Computed values

GAM gives the (110) TaSe4 surface [P4/mcc, tetragonal] (16.7 Å thin film) a calculated band gap of 0.00 eV.

DFT-PBEsol gives ordered Mg0.4Zn0.6Se [I-4m2, tetragonal] a calculated band gap of 1.63 eV.

DFT-HSE06 gives the (110) surface of K2NaIrH6 [Fm-3m] (5.7 Å film) a calculated band gap of 3.20 eV.

DFT-PBEsol predicts that the (11-20) IrCo4Ag3 surface [P3m1, trigonal] (4.0 Å thin film) has a calculated band gap of 0.00 eV.

WC predicts that MnFeAl2 [Fm-3m, cubic] has a calculated band gap of 0.00 eV.

DFT-r2SCAN predicts that the (11-20) YbPt2B surface [P6222, hexagonal] (3.6 Å thin film) has a calculated band gap of 0.00 eV.

SG4 predicts that Ti6CuSe2 [P-62m] has a calculated band gap of 0.00 eV.

DFT-r2SCAN gives the (10-10) Bi2SbTe surface [R-3m, rhombohedral] (5.3 Å thin film) a calculated band gap of 0.00 eV.

DFT-HSE06 predicts that ordered Sc2Co3In0.5Ga0.5 [P-3m1, trigonal] (remark: doubtful: it relaxed to a cell whose proportions differ from the given one's by over 8%) has a calculated band gap of 0.00 eV.

DFT-PBEsol gives the (10-10) ordered Hg0.5Zn0.5O surface [R-3m, rhombohedral] (3.7 Å thin film) a calculated band gap of 0.00 eV.

BEEF-vdW gives Mg3Ag2Ga4Al2 [P-3m1] a calculated band gap of 0.00 eV.

r²SCAN+SOC gives the (001) MoAl4 surface [I4/m, tetragonal] (10.5 Å thin film) a calculated band gap of 0.00 eV.